First-principles data

r2SCAN-L predicts that HfCoNiSi3 in R3m (+1.5% biaxial strain in the (0001) plane, other dimensions held) has a computed energy band gap of 0.00 eV. DFT-LDA gives triclinic C5H3IN2O2 in P1 (P = 4 GPa) a computed energy band gap of 0.73 eV.